Simulation summary

| Compound | System | Functional | Remark | Mean length of the S-Si bonds to the surface [Å] | Mean Bader charge of a molecule's largest adsorbed fragment [e] | Change in the cell's dipole moment from the uninhibited surface (positive if its positive end points outward) [e Å] |
|---|---|---|---|---|---|---|
| amorphous Si3N4 with 4.3 NH2 and 4.3 NH per nm² | full inhibitor layer of 1-octanethiol (bound by OctSH + NH2* → C8H17S* + NH3), 1.16 nm² cell, 3.4 molecules per nm² | r2SCAN+rVV10 | one patch of a glass that a learned potential made; the slab has a lower form; this layer may not form | 2.15 | -0.71 | -0.41 |